Within r²SCAN, orthorhombic Al9Ir3Ba2 [No. 63] is found to have a resistivity times mean free path along worst axis of 146 ×10⁻¹⁶ Ω m².
orthorhombic Ga8Ag3Ba3 [No. 71] was studied in r²SCAN, where its resistivity times mean free path along worst axis equals 26.7 ×10⁻¹⁶ Ω m².
Within r²SCAN, rhombohedral ZrCaAs2 [No. 166] is found to have a resistivity times mean free path along worst axis of 85.4 ×10⁻¹⁶ Ω m².
Y2Ir5Zn5 [Pmmm] was studied in r²SCAN, where its resistivity times mean free path along worst axis equals 25.9 ×10⁻¹⁶ Ω m².
Li2NpZr2S6 [C2/m] was studied in r²SCAN, where its resistivity times mean free path along worst axis equals 85.1 ×10⁻¹⁶ Ω m².
Within r²SCAN, triclinic RhMgLa2O6 [No. 2] is found to have a resistivity times mean free path along worst axis of 122 ×10⁻¹⁶ Ω m² and a spin polarisation of current of -100 %.
tetragonal Pd5MgY4 [No. 123] was studied in r²SCAN, where its resistivity times mean free path along worst axis equals 15.5 ×10⁻¹⁶ Ω m².
Within r²SCAN, monoclinic IrRh2La3 [No. 12] is found to have a resistivity times mean free path along worst axis of 32.4 ×10⁻¹⁶ Ω m².
monoclinic Bi4In3Ca [No. 12] was studied in r²SCAN+rVV10, where its resistivity times mean free path along worst axis equals 22.5 ×10⁻¹⁶ Ω m².
Within r²SCAN, tetragonal VZrP [No. 129] is found to have a resistivity times mean free path along worst axis of 21.1 ×10⁻¹⁶ Ω m².
Within r²SCAN, rhombohedral ZrSc2N2 [No. 166] is found to have a resistivity times mean free path along worst axis of 110 ×10⁻¹⁶ Ω m².
rhombohedral Cu9LaCa2 [No. 166] was studied in r²SCAN, where its resistivity times mean free path along worst axis equals 17.8 ×10⁻¹⁶ Ω m².
Within r²SCAN, orthorhombic Sn6CuCa2 [No. 38] is found to have a resistivity times mean free path along worst axis of 70.6 ×10⁻¹⁶ Ω m².
rhombohedral NbTi4N2 [No. 166] was studied in r²SCAN, where its resistivity times mean free path along worst axis equals 41.9 ×10⁻¹⁶ Ω m² and its spin polarisation of current equals -9 %.
Within r²SCAN, MnRu2 [Cm] is found to have a resistivity times mean free path along worst axis of 20.7 ×10⁻¹⁶ Ω m².
rhombohedral GaIr2Li6 [No. 166] was studied in r²SCAN, where its resistivity times mean free path along worst axis equals 32.0 ×10⁻¹⁶ Ω m².